According to SOGGA, ScSb3S6 [R-3, No. 148] has a volume of 24 Å³/atom.

At the r2SCAN meta-GGA level, Hf4GeC2P [P-6m2, No. 187] shows a resistivity from phonons at 300 K (in the basal plane) of 21.73 μΩ cm, a resistivity from phonons at 300 K (along c) of 90.08 μΩ cm, an electron-phonon coupling constant λ of 0.318 and an electrons' mean free path at 300 K of 7.539 nm.

According to HSE06 hybrid DFT, InGa3N4 [R3m] (+0.75% shear strain between [1-100] and [11-20]) has a lowest optical phonon at the zone centre (negative if imaginary) of 78.80 cm⁻¹.

At the HSE12 level, Ca2ScO3 [Immm, No. 71] shows a lowest optical phonon at the zone centre (negative if imaginary) of 209.6 cm⁻¹.

According to MACE-MPA-0 (machine-learned potential), ordered Zr0.5Ti1.5N2O [Amm2, No. 38] has a formation energy of -2.1 eV/atom.

According to PBEsol+SOC, TaIr [Cmmm, No. 65] has a density of states within about 0.2 eV of the Fermi level of 0.768 states/eV per atom.

At the DFT (PBEsol) level, scheelite SrWO4 [I41/a] shows a volume of 14 Å³/atom.

According to HSE06 hybrid DFT, 2-MnP4 [P-1] (+1% biaxial strain in the (010) plane) has a calculated band gap of 1.6 eV. In experiments on unstrained MnP4 (monoclinic 8-layer (8L), C2/c), the band gap is 0.28 eV (single crystal, thermal gap, twice the resistivity activation energy, resistivity vs temperature).

At the SevenNet-l3i5 (machine-learned potential) level, CsRbPdH4 [Pmmm, No. 47] shows a lowest optical phonon at the zone centre (negative if imaginary) of 43.34 cm⁻¹.

According to DFT (PBEsol), MgHfSiO5 [Cc, No. 9] (lattice parameters set to MgTiSiO5 values) has a lowest optical phonon at the zone centre (negative if imaginary) of -37.80 cm⁻¹, a mean electronic relative permittivity of 3.490 and a long-wavelength refractive index (mean over directions) of 1.868.

At the rVV10 level, Te4As3PCl4 [P3m1, No. 156] shows a formation energy of -0.4 eV/atom.

According to DFT (PBEsol), BaAlCu2 [R3m, No. 160] has an elastic constant C44 of -3.87 GPa, a Drude plasma energy (mean over directions) of 4.897 eV, a Drude plasma energy (in the basal plane) of 5.628 eV, a Drude plasma energy (along c) of 2.934 eV, a resistivity times mean free path, ρλ (mean over directions) of 12.31 10⁻¹⁶ Ω m² and a resistivity times mean free path, ρλ (in the basal plane) of 9.970 10⁻¹⁶ Ω m².

At the DFT (PBEsol) level, Ti2Ru [I4/mmm, No. 139] shows a density of states within about 0.2 eV of the Fermi level of 0.989 states/eV per atom, a mean Fermi velocity of 3.116 10⁵ m/s, a Drude plasma energy (mean over directions) of 4.649 eV, a Drude plasma energy (in the basal plane) of 5.223 eV, a Drude plasma energy (along c) of 3.206 eV and a resistivity times mean free path, ρλ (mean over directions) of 8.613 10⁻¹⁶ Ω m².

At the r2SCAN meta-GGA level, orthorhombic SrCuO2 (-3% biaxial strain parallel to (010)) shows a lowest optical phonon at the zone centre (negative if imaginary) of 79.46 cm⁻¹.

According to HSE06 hybrid DFT, Zr2Ir [I4/mcm] has a lowest optical phonon at the zone centre (negative if imaginary) of 87.17 cm⁻¹.

At the optB88-vdW level, ordered Ta0.5Nb0.5W0.5Mo0.5 [P4mm, No. 99] shows a formation energy of -0.1 eV/atom.

At the r2SCAN meta-GGA level, Ga4N3As [P3m1, No. 156] (-3% uniaxial deformation along [1-100]) shows a lattice constant a of 3.295 Å, a lattice constant c of 11.35 Å, a density of 6.045 g/cm³, a mean distance to the nearest neighbour of 2.002 Å, a shortest distance from As to its first shell of neighbours of 2.294 Å and a longest distance from As to its first shell of neighbours of 2.473 Å.

At the DFT (PBEsol) level, Mg4IrAgSn2 [P-6m2, No. 187] shows a density of states within about 0.2 eV of the Fermi level of 0.257 states/eV per atom, a shear modulus (Hill average) of 33.78 GPa, a Young's modulus (Hill average) of 88.75 GPa, an elastic constant C11 of 151.5 GPa, an elastic constant C12 of 103.7 GPa and an elastic constant C13 of 22.58 GPa.

At the DFT (PBEsol) level, ZnCd2Al2Se6 [P1, No. 1] shows a bulk modulus of 38 GPa.

According to r2SCAN meta-GGA, Hf4SiC2As [P-6m2, No. 187] (lattice parameters set to Ti4SiC2As values) has a resistivity from phonons at 300 K (in the basal plane) of 17.20 μΩ cm, a resistivity from phonons at 300 K (along c) of 37.47 μΩ cm, an electron-phonon coupling constant λ of 0.323 and an electrons' mean free path at 300 K of 9.866 nm.

According to r2SCAN meta-GGA, NbCuAl [P4/nmm, No. 129] has a volume of 15 Å³/atom.

At the MACE-MPA-0 (machine-learned potential) level, FeBe3 [P4/mmm, No. 123] (remark: not the ground state) shows a volume of 8 Å³/atom.

At the r2SCAN meta-GGA level, CoNiCuAl2 [P3m1] (+4.5% shear strain between [0001] and [1-100]) shows a mean distance to the nearest neighbour of 2.374 Å, a shortest distance from Ni to its first shell of neighbours of 2.313 Å and a longest distance from Ni to its first shell of neighbours of 2.635 Å.

According to PET-MAD-S 1.6 (machine-learned potential), Ba2AgAuSb2 [Pc, No. 7] has a formation energy of -1.0 eV/atom.